pristine Mo(110) slab, band of the up-and-down vibration of H bonded to three Mo (mixed with the in-plane vibration of H bonded to three Mo; one mode per cell) at the reacting site before the step Br* + H* → HBr (earlier: HBr dissociates at a bond to H), cell area 1.1 nm²; GGA-PBEsol (remark: not checked against measurements); IR intensity per cell with the field normal to the surface 0.3 km/mol
zinc-blende GaAs [F-43m], Sb on As's site, neutral; r2SCAN + T-matrix and Boltzmann transport (remark: this method missed its lab check); κ_lat(300 K) at a defect concentration of 1×10¹⁷ cm⁻³ 42.6 W/m·K; lattice thermal conductivity at 300 K for a defect concentration of 1 × 10¹⁸ cm⁻³ 42.5 W/m·K; phonon contribution to the thermal conductivity at 300 K with 1 × 10¹⁹ defects per cm³ 41.4 W/m·K; phonon thermal conductivity at 300 K and a defect density of 1 × 10²⁰ cm⁻³ 34.8 W/m·K; lattice thermal conductivity κ_L (300 K, 1e21 defects/cm³) 19.7 W/m·K
cobalt disilicide (CoSi2) [No. 225], V_Si; RPBE + dilute-defect thermodynamics with r2SCAN vibrations (remark: the same calculation in r2SCAN missed its lab check on diffusion in compounds; the vibrations may not be converged with the k-points); log₁₀ of the thermal-equilibrium defect concentration per lattice site at 400 °C at exact stoichiometry -15.0; base-10 logarithm of the equilibrium number of defects per lattice site at 400 °C in off-stoichiometric material with 0.2 at.% excess cobalt -13.1; base-10 logarithm of the equilibrium number of defects per lattice site at 400 °C in off-stoichiometric material with 0.2 at.% excess silicon -16.3
interstitial H in amorphous In-Zn oxide (In:Zn = 1:2), 156-atom sample no. 6; DD-PBE0 (remark: a learned potential made the glass; not checked against measurements); +1/-1 charge-state transition level measured downward from the CBM (each charge at its preferred site, non-hydride configurations excluded at -1) -0.64 eV; thermodynamic (+1/-1) level measured downwards from the conduction band minimum, with the site optimized separately for each charge state -0.59 eV
perovskite-structured KNbO3, (001) film, -3% epitaxial strain, P4mm structure; r2SCAN+rVV10 (remark: not checked against measurements); E(strained) − E(stress-free) 78.4 meV per formula unit; ⟨σ_∥⟩ (tension positive) -8.0 GPa
O2 adsorbed on bare β-Mo2N(001), coverage 0.69 per nm², intact; r2SCAN+rVV10 (remark: the surface is metastable, as it has a lower form; at best metastable, as a reacted form is lower in r2SCAN+rVV10); surface deformation energy 0.55 eV; adsorbate deformation energy 1.61 eV; interaction energy between the deformed adsorbate and the deformed surface -5.11 eV; nonlocal dispersion contribution to the adsorption energy -0.17 eV; ΔZPE of adsorption 0.04 eV; largest harmonic wavenumber of the adsorbed species 743 cm-1
HF/MgO(100) (11.4 molecules nm⁻² adsorbed on the clean surface), 1.41 nm² surface cell; RPBE//r2SCAN+rVV10 (remark: a rebuilt layer, which a real surface needn't reach); shift of the vacuum level from the unmodified surface, relative to the potential deep in the slab 0.09 eV
gas-phase dissociative electron attachment e⁻ + Hdmap → (CH3)2NCH2C(CH3)OH + H⁻, parent molecule: 1-dimethylamino-2-propanol; CCSD(T)//ωB97X-D3(BJ) (remark: not checked against measurements); E_th (thermochemical, 0 K) 3.20 eV